At the r2SCAN meta-GGA level, SrAlIO6 [P-31c] shows a crystallographic density D_x of 4.71 g/cm^3, a formation energy with respect to competing phases of -64 meV per atom and a cohesive energy per atom of 4.59 eV/atom. At the r2SCAN meta-GGA level, HfMnSi [Pnma, #62] shows a crystallographic density D_x of 9.26 g/cm^3, a formation energy with respect to competing phases of -89 meV per atom, a cohesive energy per atom of 5.50 eV/atom and a density of states at the Fermi energy of 0.24 per eV per atom. At the r2SCAN meta-GGA level, Sr2CoN2 [I4/mmm, #139] shows a crystallographic density D_x of 4.70 g/cm^3, a formation energy with respect to competing phases of -3 meV per atom and a cohesive energy per atom of 4.26 eV/atom. According to r2SCAN meta-GGA, Ba2BN2Br [R-3m, #166] has a crystallographic density D_x of 4.27 g/cm^3, a formation energy with respect to competing phases of -41 meV per atom and a cohesive energy per atom of 5.13 eV/atom.